a free-standing (112) film of 10 cation layers cut from tetragonal (P42/nmc) Hf0.5Zr0.5O2, indexed on a 3.6 × 3.6 × 5.2 Å cell, Hf and Zr in alternate planes, bare by r2SCAN+rVV10 (remark: not checked against measurements; it may have no barrier to the lower form; only metastable) => tensile surface stress along the 5.06 Å in-plane lattice vector (compression negative) -3.10 N/m, in-plane surface stress normal to the 5.06 Å lattice vector (positive = tensile) 4.54 N/m, absolute shear surface stress along the 5.06 Å lattice vector 0.03 N/m